Calculated properties

Q: What does r2SCAN + SOC give for PtSiS (Pca21)?
A: The undoped conductivity over relaxation time (900 K) is 0.0017 ×10¹⁸ per Ω m s.

Task: estimate the HSE06 + SOC result for tetragonal InTe (I4/mcm).
Answer: undoped conductivity over relaxation time (300 K) 0.12 ×10¹⁸ per Ω m s, undoped conductivity over relaxation time (600 K) 1.3 ×10¹⁸ per Ω m s and undoped conductivity over relaxation time (900 K) 3.7 ×10¹⁸ per Ω m s

Q: What does r2SCAN + SOC give for monoclinic Sr<sub>2</sub>ZnAsN (No. 11) (remark: The undoped crystal's own electrons and holes change the coefficient by 10 μV/K or more up to 10¹⁸ per cm³ at 900 K, and the second set's often at heavier doping and lower temperature too. Those values hang on the gap, and on giving electrons and holes the same relaxation time. r2SCAN usually makes a gap too narrow. HSE06 gives these bands a gap of 1.50 eV)?
A: The undoped conductivity over relaxation time (best conducting, 600 K) is 0.00072 ×10¹⁸ per Ω m s, the undoped conductivity over relaxation time (best conducting, 900 K) is 0.043 ×10¹⁸ per Ω m s, the undoped conductivity over relaxation time (second, 600 K) is 0.00014 ×10¹⁸ per Ω m s, the undoped conductivity over relaxation time (second, 900 K) is 0.0081 ×10¹⁸ per Ω m s, the undoped conductivity over relaxation time (third, 600 K) is 8.1e-05 ×10¹⁸ per Ω m s and the undoped conductivity over relaxation time (third, 900 K) is 0.0043 ×10¹⁸ per Ω m s.

Task: estimate the HSE06 + SOC result for tetragonal ordered Mg<sub>0.2</sub>Cd<sub>0.8</sub>O (No. 87).
Answer: undoped conductivity over relaxation time (a, 900 K) 0.0039 ×10¹⁸ per Ω m s and undoped conductivity over relaxation time (c, 900 K) 0.0050 ×10¹⁸ per Ω m s

Task: estimate the r2SCAN + SOC result for trigonal BaCa<sub>2</sub>As<sub>2</sub> (No. 164).
Answer: undoped conductivity over relaxation time (a, 900 K) 0.00052 ×10¹⁸ per Ω m s and undoped conductivity over relaxation time (c, 900 K) 0.00033 ×10¹⁸ per Ω m s

Task: estimate the r2SCAN + SOC result for triclinic ordered Ge<sub>0.1875</sub>Si<sub>0.8125</sub> (No. 1) (remark: The undoped crystal's own electrons and holes change the coefficient by 10 μV/K or more up to 10¹⁹ per cm³ at 900 K, and the second set's often at heavier doping and lower temperature too. Those values hang on the gap, and on giving electrons and holes the same relaxation time. r2SCAN usually makes a gap too narrow. HSE06 gives these bands a gap of 1.06 eV).
Answer: undoped conductivity over relaxation time (600 K) 0.010 ×10¹⁸ per Ω m s and undoped conductivity over relaxation time (900 K) 0.20 ×10¹⁸ per Ω m s

Task: estimate the HSE06 + SOC result for NbSe2Cl2 (P-1).
Answer: undoped conductivity over relaxation time (best conducting, 900 K) 0.00020 ×10¹⁸ per Ω m s, undoped conductivity over relaxation time (second, 900 K) 0.00012 ×10¹⁸ per Ω m s and undoped conductivity over relaxation time (third, 900 K) 3.9e-05 ×10¹⁸ per Ω m s

Q: What does r2SCAN + SOC give for hexagonal CdS (No. 186)?
A: The undoped conductivity over relaxation time (a, 900 K) is 0.00031 ×10¹⁸ per Ω m s and the undoped conductivity over relaxation time (c, 900 K) is 0.00031 ×10¹⁸ per Ω m s.

Task: estimate the r2SCAN + SOC result for hexagonal BaTl<sub>2</sub> (No. 194) (remark: The undoped crystal's own electrons and holes change the coefficient by 10 μV/K or more up to 10²⁰ per cm³ at 300 K, up to 10²⁰ at 600 K and up to 10²¹ at 900 K, and the second set's often at heavier doping and lower temperature too. Those values, of which some even have their sign reversed, hang on the overlap, and on giving electrons and holes the same relaxation time. r2SCAN can close a real gap. HSE06 gives these bands no gap).
Answer: undoped conductivity over relaxation time (300 K) 33 ×10¹⁸ per Ω m s, undoped conductivity over relaxation time (600 K) 41 ×10¹⁸ per Ω m s and undoped conductivity over relaxation time (900 K) 49 ×10¹⁸ per Ω m s

Q: What does r2SCAN + SOC give for HfTi2Pd4Sb4 (I-42m) (remark: The undoped crystal's own electrons and holes change the coefficient by 10 μV/K or more up to 10¹⁸ per cm³ at 600 K and up to 10¹⁹ at 900 K, and the second set's often at heavier doping and lower temperature too. Those values hang on the gap, and on giving electrons and holes the same relaxation time)?
A: The undoped conductivity over relaxation time (a, 600 K) is 0.0093 ×10¹⁸ per Ω m s, the undoped conductivity over relaxation time (a, 900 K) is 0.19 ×10¹⁸ per Ω m s, the undoped conductivity over relaxation time (c, 600 K) is 0.013 ×10¹⁸ per Ω m s and the undoped conductivity over relaxation time (c, 900 K) is 0.26 ×10¹⁸ per Ω m s.

Q: What does r2SCAN + SOC give for orthorhombic Ta<sub>2</sub>NiS<sub>5</sub> (No. 63) (remark: The undoped crystal's own electrons and holes change the coefficient by 10 μV/K or more up to 10²⁰ per cm³ at 300 K, up to 10²⁰ at 600 K and up to 10²¹ at 900 K, and the second set's often at heavier doping and lower temperature too. Those values, of which some even have their sign reversed, hang on the gap, and on giving electrons and holes the same relaxation time. r2SCAN usually makes a gap too narrow. HSE06 gives these bands a gap of 0.46 eV)?
A: The undoped conductivity over relaxation time (300 K) is 5.6 ×10¹⁸ per Ω m s, the undoped conductivity over relaxation time (600 K) is 12 ×10¹⁸ per Ω m s and the undoped conductivity over relaxation time (900 K) is 16 ×10¹⁸ per Ω m s.

Task: estimate the r2SCAN + SOC result for tetragonal LaZnSbO (No. 129) (remark: The undoped crystal's own electrons and holes change the coefficient by 10 μV/K or more up to 10¹⁹ per cm³ at 300 K, up to 10²⁰ at 600 K and up to 10²⁰ at 900 K, and the second set's often at heavier doping and lower temperature too. Those values, of which some even have their sign reversed, hang on the gap, and on giving electrons and holes the same relaxation time. r2SCAN can close a real gap. HSE06 gives these bands a gap of 0.36 eV).
Answer: undoped conductivity over relaxation time (300 K) 1.1 ×10¹⁸ per Ω m s, undoped conductivity over relaxation time (600 K) 3.1 ×10¹⁸ per Ω m s and undoped conductivity over relaxation time (900 K) 5.9 ×10¹⁸ per Ω m s